First-principles data

Ge vacancy near the SiO2/strained Si0.5Ge0.5(001) interface (in-plane lattice parameter of Si), at a depth of 3.3 Å in the Si0.5Ge0.5 from interface 2, with 2 Ge + 2 Si as nearest neighbors by DFT-r2SCAN (remark: one site in one model; one charge is only metastable; a nearby site is lower; a lower state of another sort isn't counted; includes a wider rearrangement of the stack; its rebonding leaves an atom further out short of a bond; not converged with the cell's size; the same calculation in HSE06 missed its lab check) => thermodynamic charge-state transition energy (-1/-2) from the valence band top of Si0.5Ge0.5 1.09 eV
amorphous oxide of In and Zn in the atomic ratio 1:5, In atom (bonded to 6 O at 2.06 to 2.55 Å), defect-free quenched configuration #3 by HSE06 on r2SCAN geometries (remark: such values missed their lab check, which had only other elements; a learned potential made the glass) => ¹¹⁵In C_Q 190 MHz
cubic Y2O3 [Ia-3, cubic], substitutional Fe impurity at the Y site, charge -1, spin 2, on the Y site with 6 O at a mean 2.28 Å, about Ci symmetry, nucleus: O with 1 Fe at 2.23 Å and 3 Y at 2.24 to 2.30 Å, 2.23 Å from the atom with the most spin, mean of 2 alike by r2SCAN on HSE06 geometries (remark: in a test radical the isotropic part was over 25% off the all-electron value) => ¹⁷O A_iso -8.62 MHz, axial component of the ¹⁷O hyperfine tensor, (A∥ − A_iso)/2 -1.46 MHz
gaseous MoCp2H2, name: bis(cyclopentadienyl)dihydridomolybdenum by binary-encounter-Bethe (BEB) theory on G0W0 levels//ωB97X-D3(BJ) (remark: not checked against measurements) => total electron-impact ionization cross section at 8 eV 0.579 Å², total electron-impact ionization cross section at 10 eV 1.69 Å², total electron-impact ionization cross section at 12 eV 4.03 Å², total electron-impact ionization cross section at 15 eV 8.05 Å², total electron-impact ionization cross section at 20 eV 15.0 Å², total electron-impact ionization cross section at 30 eV 24.4 Å²